According to RPBE on rescaled r2SCAN geometries, an additional C atom in a-W2C (in one cell, at the most stable site, with nearby atoms W 2.05, W 2.06, W 2.08, W 2.08, W 2.10 Å away, without zero-point energy) (remark: not checked against measurements; a learned potential made the glass) has a solution energy at the most stable site per atom, relative to diamond of -0.28 eV.